{"formula": "RhSi", "sg": "Pnma", "case": "C migration by the interstitial mechanism, in the fastest direction, along [100]", "xc": "r2SCAN+rVV10 + harmonic transition-state theory on rescaled r2SCAN geometries and vibrations", "remark": "not checked against measurements", "common logarithm of the diffusion constant in m² s⁻¹ at 100 °C": -22.3, "common logarithm of the diffusion constant in m² s⁻¹ at 400 °C": -15.1, "common logarithm of the diffusion constant in m² s⁻¹ at 800 °C": -11.9, "diffusion activation energy Q (from the slope of the Arrhenius plot at 400 °C) [eV]": 1.18, "log₁₀ of the diffusivity prefactor in m²/s at 400 °C": -6.3}
{"formula": "ZrSi2", "sg": "Cmcm", "case": "diffusion of interstitial C, in the slowest direction, along [010]", "xc": "PBEsol + harmonic transition-state theory on rescaled r2SCAN geometries and vibrations", "remark": "not checked against measurements; the barrier within one plane is at rougher settings; the barrier for three-dimensional diffusion is at rougher settings; one hop wasn't confirmed by a DFT saddle, so a barrier may be higher; most of the impurity would be trapped at vacancies, so a measured diffusivity would be lower", "common logarithm of the diffusion constant in m² s⁻¹ at 100 °C": -26.0, "common logarithm of the diffusion constant in m² s⁻¹ at 400 °C": -17.0, "common logarithm of the diffusion constant in m² s⁻¹ at 800 °C": -12.8, "diffusion activation energy Q (from the slope of the Arrhenius plot at 400 °C) [eV]": 1.50, "log₁₀ of the diffusivity prefactor in m²/s at 400 °C": -5.7}
{"formula": "RuO2", "sg": "P42/mnm", "case": "Cl migration by the interstitial mechanism, at rest Cl takes a site of O and pushes that atom out, in the slowest direction, within the (001) plane", "xc": "RPBE + harmonic transition-state theory on rescaled r2SCAN geometries and vibrations", "remark": "not checked against measurements; run without spin, though r2SCAN would give the crystal moments; one saddle of the network is mostly a move of host atoms, with an assumed prefactor; an unconverged hop may be higher; most of the impurity would be trapped at vacancies, so a measured diffusivity would be lower; reaching this path from the most stable site may cost more", "common logarithm of the diffusion constant in m² s⁻¹ at 100 °C": -21.9, "common logarithm of the diffusion constant in m² s⁻¹ at 400 °C": -15.6, "common logarithm of the diffusion constant in m² s⁻¹ at 800 °C": -12.6, "diffusion activation energy Q (from the slope of the Arrhenius plot at 400 °C) [eV]": 1.05, "log₁₀ of the diffusivity prefactor in m²/s at 400 °C": -7.7}
{"formula": "Ta", "sg": "P4_2/mnm", "case": "diffusion of interstitial C, in the slowest direction, nearly isotropic", "xc": "r2SCAN + harmonic transition-state theory", "remark": "this method missed its lab check on diffusivities", "common logarithm of the diffusion constant in m² s⁻¹ at 100 °C": -20.0, "common logarithm of the diffusion constant in m² s⁻¹ at 400 °C": -13.7, "common logarithm of the diffusion constant in m² s⁻¹ at 800 °C": -10.9, "diffusion activation energy Q (from the slope of the Arrhenius plot at 400 °C) [eV]": 1.01, "log₁₀ of the diffusivity prefactor in m²/s at 400 °C": -6.1}
{"formula": "TaB2", "sg": "P6/mmm", "case": "diffusion of interstitial C, in the slowest direction, along [001]", "xc": "PBEsol + harmonic transition-state theory on rescaled r2SCAN geometries and vibrations", "remark": "not checked against measurements; the real crystal is probably full of vacancies, unlike this ideal one; most of the impurity would be trapped at vacancies, so a measured diffusivity would be lower", "common logarithm of the diffusion constant in m² s⁻¹ at 100 °C": -16.8, "common logarithm of the diffusion constant in m² s⁻¹ at 400 °C": -12.3, "common logarithm of the diffusion constant in m² s⁻¹ at 800 °C": -10.3, "diffusion activation energy Q (from the slope of the Arrhenius plot at 400 °C) [eV]": 0.74, "log₁₀ of the diffusivity prefactor in m²/s at 400 °C": -6.7}
{"formula": "TiAlN2", "sg": "I4_1/amd", "case": "diffusion of interstitial He, in the fastest direction, along [001]", "xc": "RPBE + harmonic transition-state theory on rescaled r2SCAN geometries and vibrations", "remark": "not checked against measurements; most of the impurity would be trapped at vacancies, so a measured diffusivity would be lower", "common logarithm of the diffusion constant in m² s⁻¹ at 100 °C": -9.5, "common logarithm of the diffusion constant in m² s⁻¹ at 400 °C": -8.3, "common logarithm of the diffusion constant in m² s⁻¹ at 800 °C": -7.7, "diffusion activation energy Q (from the slope of the Arrhenius plot at 400 °C) [eV]": 0.21, "log₁₀ of the diffusivity prefactor in m²/s at 400 °C": -6.7}
{"formula": "excess carbon atom in a-Ti47N33O20", "case": "mean over cells, no tunneling", "xc": "RPBE + harmonic transition-state theory on rescaled r2SCAN geometries and vibrations", "remark": "not checked against measurements; a site's energy may be too low, if the glass itself settled; a most stable site has a host atom moved to another place, and a lower one may have been missed; an unconverged hop may be higher; the chain of hops may not join up in DFT; for H in metallic glasses such barriers are mostly above the measured ones; a learned potential made the glass; may be off by several orders of magnitude", "log10 diff. coeff. (m²/s) at 25 °C": -76.1, "log10 diff. coeff. (m²/s) at 100 °C": -62.1, "log10 diff. coeff. (m²/s) at 400 °C": -37.4}
{"formula": "TiAl3", "sg": "I4/mmm", "case": "He migration by the interstitial mechanism, in the slowest direction, along [001]", "xc": "RPBE + harmonic transition-state theory on rescaled r2SCAN geometries and vibrations", "remark": "not checked against measurements; most of the impurity would be trapped at vacancies, so a measured diffusivity would be lower", "common logarithm of the diffusion constant in m² s⁻¹ at 100 °C": -16.7, "common logarithm of the diffusion constant in m² s⁻¹ at 400 °C": -11.5, "common logarithm of the diffusion constant in m² s⁻¹ at 800 °C": -9.0, "diffusion activation energy Q (from the slope of the Arrhenius plot at 400 °C) [eV]": 0.88, "log₁₀ of the diffusivity prefactor in m²/s at 400 °C": -4.9}